First-principles data

r2SCAN on r2SCAN+rVV10 geometries run on hydroxylated monoclinic HfO2(-111), with 2.3 terminal OH and 2.3 bridging OH per nm², surface Hf atom (bonded to 6 O, and to Cl of the adsorbate; 1.8 Å below the adsorbate-free surface's top heavy atom; one of 2 alike) beside the adsorbed product of the step O-H* + ZrCl4 → O-ZrCl3* + HCl, coverage 0.76 per nm² (remark: the product may have lower forms) finished: ground-state Bader charge of Hf = 2.65 e, net Bader charge of the core-ionized hafnium atom, core-hole charge included = 2.77 e
r²SCAN run on HfZrO4 (space group Pc), interstitial H next to interstitial H, polar orthorhombic phase, Hf and Zr in alternate (001) planes, charge -2, atom: Hf with 1 H at 2.02 Å and 7 O at 2.06 to 2.26 Å, 2.0 Å from the defect finished: ground-state Bader charge of Hf = 2.59 e, Δq_Bader(Hf) relative to the pristine bulk = -0.07 e
r2SCAN on r2SCAN+rVV10 geometries run on α-cristobalite SiO2(101) surface with 4.9 single silanol groups per nm², Hf atom (in C13H17HfO4; bonded to O and 6 C, and to 2 O of the surface) of the adsorbed product of the step O-Hf(MeCp)2(OMe)* + O3 → O-Hf(MeCp)(OMe)(MeCpO3)* (earlier: Hf(MeCp)2Me(OMe) binds at O-H and loses Me as CH4), coverage 0.61 × 10¹⁴ cm⁻² (remark: the product may have lower forms) finished: ground-state Bader charge of Hf = 2.36 e, net Bader charge of the core-ionized hafnium atom, core-hole charge included = 2.33 e, ΔN_Bader of the adsorbate (core-hole state minus ground state, overestimates charge transfer) = 0.22
r²SCAN run on m-phase HfO2(010) film between TiN(001) contacts, Hf atom (bonded to 6 O at 2.02 to 2.22 Å and 1 N at 2.59 Å; bonded to the added O; 2.6 Å into the monoclinic HfO2(010) from the electrode's outer plane) at interstitial O (2.1 Å into the monoclinic HfO2(010) from the electrode's outer plane) in a stack (remark: one small model of the interface; the stack has a lower, rebuilt form; includes a wider rearrangement of the stack; atoms move off their sites) finished: ground-state Bader charge of Hf = 2.74 e, increase in electron population on the core-hole atom from states within about 1 eV of the Fermi energy = 0.38
r²SCAN run on amorphous HfO2 layer between (001)-oriented Ti3AlC electrodes, Hf atom (bonded to 6 O at 2.00 to 2.36 Å; 4.7 Å into the amorphous HfO2 from the electrode's outer plane) in a stack (remark: one small model of the interface; the stack's own moments are left out) finished: ground-state Bader charge of Hf = 2.67 e
r²SCAN run on orthorhombic Hf0.5Zr0.5O2 between TiN(111) electrodes, Hf atom (bonded to 5 O at 2.01 to 2.22 Å and 1 Ti at 3.46 Å; 2.8 Å into the orthorhombic Hf0.5Zr0.5O2 from the electrode's outer plane that the polarization points away from) in a stack (remark: one small model of the interface; the stack's own moments are left out) finished: ground-state Bader charge of Hf = 1.91 e, increase in electron population on the core-hole atom from states within about 1 eV of the Fermi energy = 0.67
r2SCAN on r2SCAN+rVV10 geometries run on bare Ru(0001) surface, Hf atom (in C13H17HfO; bonded to O and 10 C, and to 2 Ru of the surface) of reacted Hf(MeCp)2Me(OMe) (split into C13H17HfO (on Ru) and CH3 (on Ru)), coverage 0.63 × 10¹⁴ cm⁻² (remark: other products may be lower) finished: ground-state Bader charge of Hf = 2.02 e, net Bader charge of the core-ionized hafnium atom, core-hole charge included = 1.74 e, ΔN_Bader of the adsorbate (core-hole state minus ground state, overestimates charge transfer) = 1.03
r2SCAN+rVV10 run on one Hf atom on free-standing monolayer 1H-WS2 with O in place of one S of the upper face, where it lands from below finished: net atomic charge of Hf from Bader analysis = 1.44 e, local magnetic moment on the Hf atom from Hirshfeld partitioning = 0.78 μB, total spin moment of the cell = 2 μB, minimum Hf–S distance = 2.28 angstrom, minimum Hf–W distance = 2.74 angstrom
r2SCAN on r2SCAN+rVV10 geometries run on (111) surface of TiN with a full oxygen overlayer where the next nitrogen layer would lie and hydrogen on every third oxygen atom, Hf atom (bonded to 4 O, and to O of the surface) of intact adsorbed Hf(OMe)4, coverage 1.08 × 10¹⁴ cm⁻² (remark: an idealized termination) finished: ground-state Bader charge of Hf = 2.62 e
r2SCAN+rVV10 run on one Hf atom on free-standing monolayer 1T-PtS2 with two S vacancies, one in each face and as close as they can be, where it lands finished: net atomic charge of Hf from Bader analysis = 2.07 e, local magnetic moment on the Hf atom from Hirshfeld partitioning = 0.00 μB, total spin moment of the cell = 0 μB, minimum Hf–S distance = 2.44 angstrom, minimum Hf–Pt distance = 2.52 angstrom